Calculated properties

Calculations on a W dopant on a Ga site in GaAs (defect conc. 1E20/cm3, q = +1, 2 unpaired e⁻, excl. free-carrier scattering) with r2SCAN + T-matrix and Boltzmann transport (remark: this method missed its lab check on dopants that give free carriers; leaves out scattering by the defect's spin or reorientation) yield a lattice thermal conductivity κL at 300 K in the mass-only approximation for defect scattering of 26.8 W m-1 K-1.

Calculations on a Li dopant on a Si site in beta-Si₃N₄ (direction-averaged, q = -3, n_def = 1e20 cm⁻³, carrier-phonon scattering not included) with PBEsol (partly with r2SCAN force constants) + T-matrix and Boltzmann transport (remark: the same calculation in r2SCAN missed its lab check on dopants that give free carriers; the defect's scattering is probably a little low; this method makes the pure crystal's conductivity far too high) yield a phonon thermal conductivity kph at 300 K for a Casimir length of 20 nm of 16.3 W m-1 K-1, a phonon thermal conductivity kph at 300 K for a Casimir length of 100 nm of 31.1 W m-1 K-1 and a phonon thermal conductivity kph at 300 K for a Casimir length of 1000 nm of 56.2 W m-1 K-1.

With r2SCAN + T-matrix and Boltzmann transport, we obtain for Be on Si's site in diamond cubic Si (Fd-3m) (charge -2, no free-carrier scattering) (remark: this method missed its lab check on dopants that give free carriers) a lattice heat conductivity for 1 × 10¹⁷ defects per cubic centimetre at 300 K of 165 W m-1 K-1, a κph (T = 300 K, n_def = 1 × 10¹⁸ cm⁻³) of 164 W m-1 K-1, a κL at 300 K with 1 × 10¹⁹ defects/cm³ of 161 W m-1 K-1, a κph (T = 300 K, N_def = 1 × 10²⁰ cm⁻³) of 134 W m-1 K-1 and a lattice thermal conductivity at 300 K for a defect concentration of 1 × 10²¹ cm⁻³ of 68.8 W m-1 K-1.

With r2SCAN + T-matrix and Boltzmann transport, we obtain for a Si dopant on an Al site in AlAs (charge state +1, free-carrier scattering neglected, defect concentration 1 × 10²⁰ cm⁻³) (remark: this method missed its lab check on dopants that give free carriers; the defect's scattering is probably a little low) a κ_lat at 300 K with the defect modeled as a pure force-constant perturbation of 75.0 W m-1 K-1.

With r2SCAN + T-matrix and Boltzmann transport, we obtain for Y on Hf's site in monoclinic HfO2 (P21/c) (charge -1, no free-carrier scattering, 1e20 defects/cm³, averaged over directions) (remark: this method missed its lab check on dopants that give free carriers; the defect's scattering is probably a little low; the host's anharmonic force constants fit less well than usual) a phonon thermal conductivity kph at 300 K for a Casimir length of 20 nm of 5.09 W m-1 K-1, a phonon thermal conductivity kph at 300 K for a Casimir length of 100 nm of 7.88 W m-1 K-1 and a phonon thermal conductivity kph at 300 K for a Casimir length of 1000 nm of 10.9 W m-1 K-1.

With r2SCAN + T-matrix and Boltzmann transport, we obtain for a Ge dopant on a Ga site in alpha-Ga₂O₃ (direction-averaged, q = +1, n_def = 1e20 cm⁻³, carrier-phonon scattering not included) (remark: this method missed its lab check on dopants that give free carriers; the defect's scattering is probably a little low) a phonon thermal conductivity kph at 300 K for a Casimir length of 20 nm of 5.87 W m-1 K-1, a phonon thermal conductivity kph at 300 K for a Casimir length of 100 nm of 9.13 W m-1 K-1 and a phonon thermal conductivity kph at 300 K for a Casimir length of 1000 nm of 13.5 W m-1 K-1.

With r2SCAN + T-matrix and Boltzmann transport, we obtain for an As dopant on a Ga site in GaP (q = +2, no scattering by free electrons or holes) (remark: this method missed its lab check on dopants that give free carriers; the defect's scattering is probably a little low) a lattice heat conductivity for 1 × 10¹⁷ defects per cubic centimetre at 300 K of 104 W m-1 K-1, a κph (T = 300 K, n_def = 1 × 10¹⁸ cm⁻³) of 103 W m-1 K-1, a κL at 300 K with 1 × 10¹⁹ defects/cm³ of 100 W m-1 K-1, a κph (T = 300 K, N_def = 1 × 10²⁰ cm⁻³) of 80.6 W m-1 K-1 and a lattice thermal conductivity at 300 K for a defect concentration of 1 × 10²¹ cm⁻³ of 41.5 W m-1 K-1.

With PBEsol (partly with r2SCAN force constants) + T-matrix and Boltzmann transport, we obtain for an In dopant on a Ge site in zinc-blende Ge₀.₅Si₀.₅ (ordered structure, -1 charge state, electron-phonon scattering neglected) (remark: the same calculation in r2SCAN missed its lab check on dopants that give free carriers; the real, disordered material conducts heat much less well) a lattice heat conductivity for 1 × 10¹⁷ defects per cubic centimetre at 300 K of 108 W m-1 K-1, a κph (T = 300 K, n_def = 1 × 10¹⁸ cm⁻³) of 106 W m-1 K-1, a κL at 300 K with 1 × 10¹⁹ defects/cm³ of 90.8 W m-1 K-1, a κph (T = 300 K, N_def = 1 × 10²⁰ cm⁻³) of 55.6 W m-1 K-1 and a lattice thermal conductivity at 300 K for a defect concentration of 1 × 10²¹ cm⁻³ of 25.0 W m-1 K-1.

With PBEsol (partly with r2SCAN force constants) + T-matrix and Boltzmann transport, we obtain for Er on In's site in zinc-blende InAs (F-43m) (neutral) (remark: the same calculation in r2SCAN missed its lab check; the host's gap nearly or wholly closes in this functional) a lattice heat conductivity for 1 × 10¹⁷ defects per cubic centimetre at 300 K of 20.8 W m-1 K-1, a κph (T = 300 K, n_def = 1 × 10¹⁸ cm⁻³) of 20.4 W m-1 K-1, a κL at 300 K with 1 × 10¹⁹ defects/cm³ of 17.8 W m-1 K-1, a κph (T = 300 K, N_def = 1 × 10²⁰ cm⁻³) of 11.3 W m-1 K-1 and a lattice thermal conductivity at 300 K for a defect concentration of 1 × 10²¹ cm⁻³ of 5.46 W m-1 K-1.

With PBEsol (partly with r2SCAN force constants) + T-matrix and Boltzmann transport, we obtain for interstitial Li in diamond-cubic Ge (Fd-3m) (charge +1, no free-carrier scattering) (remark: the same calculation in r2SCAN missed its lab check on dopants that give free carriers; the host's gap nearly or wholly closes in this functional) a lattice heat conductivity for 1 × 10¹⁷ defects per cubic centimetre at 300 K of 49.9 W m-1 K-1, a κph (T = 300 K, n_def = 1 × 10¹⁸ cm⁻³) of 49.9 W m-1 K-1, a κL at 300 K with 1 × 10¹⁹ defects/cm³ of 49.3 W m-1 K-1, a κph (T = 300 K, N_def = 1 × 10²⁰ cm⁻³) of 45.3 W m-1 K-1 and a lattice thermal conductivity at 300 K for a defect concentration of 1 × 10²¹ cm⁻³ of 33.0 W m-1 K-1.

With PBEsol (partly with r2SCAN force constants) + T-matrix and Boltzmann transport, we obtain for a Cl dopant on a P site in cubic AlP (q = +2, no scattering by free electrons or holes) (remark: the same calculation in r2SCAN missed its lab check on dopants that give free carriers; the defect's scattering is probably a little low) a lattice heat conductivity for 1 × 10¹⁷ defects per cubic centimetre at 300 K of 82.4 W m-1 K-1, a κph (T = 300 K, n_def = 1 × 10¹⁸ cm⁻³) of 80.6 W m-1 K-1, a κL at 300 K with 1 × 10¹⁹ defects/cm³ of 70.2 W m-1 K-1, a κph (T = 300 K, N_def = 1 × 10²⁰ cm⁻³) of 43.7 W m-1 K-1 and a lattice thermal conductivity at 300 K for a defect concentration of 1 × 10²¹ cm⁻³ of 17.1 W m-1 K-1.

With r2SCAN + T-matrix and Boltzmann transport, we obtain for a Fe dopant on a B site in cubic BN (charge state 0, 5 unpaired spins, defect concentration 1e20 cm⁻³) (remark: this method missed its lab check; leaves out scattering by the defect's spin or reorientation) a lattice thermal conductivity κL at 300 K in the mass-only approximation for defect scattering of 379 W m-1 K-1 and a κ_lat at 300 K with the defect modeled as a pure force-constant perturbation of 445 W m-1 K-1.

Calculations on a Be dopant on an Al site in AlN (q = -1, without phonon-carrier scattering, orientational average) with HSE06 (partly with r2SCAN force constants) + T-matrix and Boltzmann transport (remark: the same calculation in r2SCAN missed its lab check on dopants that give free carriers; the defect's scattering is probably a little low) yield a lattice heat conductivity for 1 × 10¹⁷ defects per cubic centimetre at 300 K of 340 W m-1 K-1, a κph (T = 300 K, n_def = 1 × 10¹⁸ cm⁻³) of 339 W m-1 K-1, a κL at 300 K with 1 × 10¹⁹ defects/cm³ of 328 W m-1 K-1, a κph (T = 300 K, N_def = 1 × 10²⁰ cm⁻³) of 259 W m-1 K-1 and a lattice thermal conductivity at 300 K for a defect concentration of 1 × 10²¹ cm⁻³ of 130 W m-1 K-1.

Calculations on a Fe dopant on a C site in zinc-blende SiC (charge state +2, 2 unpaired electrons, off-site Fe resembling a vacancy-interstitial pair, free-carrier scattering neglected, defect concentration 1 × 10²⁰ cm⁻³) with r2SCAN + T-matrix and Boltzmann transport (remark: this method missed its lab check on dopants that give free carriers; the defect's scattering is probably a little low; leaves out scattering by the defect's spin or reorientation; may not be converged in the phonon mesh) yield a phonon thermal conductivity kph at 300 K for a Casimir length of 20 nm of 26.9 W m-1 K-1, a phonon thermal conductivity kph at 300 K for a Casimir length of 100 nm of 52.5 W m-1 K-1 and a phonon thermal conductivity kph at 300 K for a Casimir length of 1000 nm of 81.0 W m-1 K-1.

Calculations on a La dopant on a Ga site in ZnInGaO₄ (R3m, #160) (ordered model, q = 0, defect density 1e20 cm⁻³, orientational average) with HSE06 (partly with r2SCAN force constants) + T-matrix and Boltzmann transport (remark: the same calculation in r2SCAN missed its lab check; the real, disordered material conducts heat much less well) yield a lattice thermal conductivity κL at 300 K in the mass-only approximation for defect scattering of 23.7 W m-1 K-1 and a κ_lat at 300 K with the defect modeled as a pure force-constant perturbation of 20.8 W m-1 K-1.

Calculations on a Br dopant on an O site in MgO (charge state +1, free-carrier scattering neglected, defect concentration 1 × 10²⁰ cm⁻³) with r2SCAN + T-matrix and Boltzmann transport (remark: this method missed its lab check on dopants that give free carriers) yield a lattice thermal conductivity κL at 300 K in the mass-only approximation for defect scattering of 44.6 W m-1 K-1.